With PET-MAD-S 1.6 (machine-learned potential), we obtain for Sc4AgAuHgAl (space group #12) an atomic volume of 20.2 Å³/atom.
Calculations on the L12 PtNi3(311) surface (space group #221) (4.3 Å thick) with r2SCAN yield a surface energy per unit area of 2.26 J m⁻².
Calculations on a film with its surfaces parallel to the (110) planes of Pd2AgGa (around 8 angstroms thick, outermost silver swapped out for cadmium) with BEEF-vdW yield a workfunction of 4.58 eV.
Calculations on a neutral tantalum-on-molybdenum antisite defect (Ta(Mo)) (site 2 of 2) in TaWMo2N4 (space group #5) (24-atom simulation cell) with r2SCAN yield a DOS near EF (about ±0.4 eV) of 0.467 states/eV per atom.
With MS-B86bl, we obtain for the (100) surface of Pt2AuGa2 (space group P4/mbm) (7.4 Å film) a workfunction of 4.93 eV.
With r2SCAN+D3(BJ), we obtain for substitutional silver on the magnesium site (Ag(Mg)) in Sr2MgZn (space group #225) (substitution level 1/8) a DOS near EF (about ±0.4 eV) of 0.758 states/eV per atom.
Calculations on substitutional zirconium on the lanthanum site (Zr(La)) in LaRh2Cu4 (space group #139) (substitution level 1/4) with vdW-DF-C09 yield a DOS near EF (about ±0.4 eV) of 0.774 states/eV per atom.
Calculations on a neutral vacant copper site (Va(Cu)) in TiAgCu4 (space group #216) (24-atom simulation cell) with HSE06 yield a DOS near EF (about ±0.4 eV) of 0.411 states/eV per atom.
With r2SCAN, we obtain for a neutral H interstitial in In6ReO12 (space group R-3) (38-atom cell) a net spin magnetization integrated over the cell of 3 Bohr magnetons.
Calculations on the Ba3Ga2Si4(001) surface (space group #12) (8.8 Å thick) with HSE06 (remark: doubtful) yield a workfunction of 3.50 eV.
With r2SCAN, we obtain for Cd substituting for Ga (site 1 of 2) in Cu11Ga3 (space group Pm) (1 in 6) a substitution energy E_sub of 0.75 eV.
With HSE06, we obtain for a neutral vacant lanthanum site (Va(La)) in LaTi2Ir2 (space group #139) (25-atom simulation cell) a DOS near EF (about ±0.4 eV) of 0.700 states/eV per atom.
Calculations on the Sr2MgAu(110) surface (space group #123) (16.1 Å thick) with LDA yield a DOS near EF (about ±0.2 eV) of 0.788 states/eV per atom.
Calculations on neutral interstitial selenium (Se(i)) in K2SnSe3 (space group #2) (36 atoms per supercell, pure elements as reference) with r2SCAN yield a ΔEf of 0.66 eV.
With HSE06, we obtain for substitutional sulfur on the oxygen site (S(O)) (6-fold site) in Ba2Lu2O5 (space group #123) (substitution level 1/20) a calculated max. energy gap near EF of 3.128 eV and a calculated electronic gap between occupied and empty levels of 3.128 eV.
Calculations on substitutional zirconium on the hafnium site (Zr(Hf)) in HfTaGe (space group #139) (with 25% zirconium) with r2SCAN+SOC yield a DOS near EF (about ±0.4 eV) of 0.445 states/eV per atom.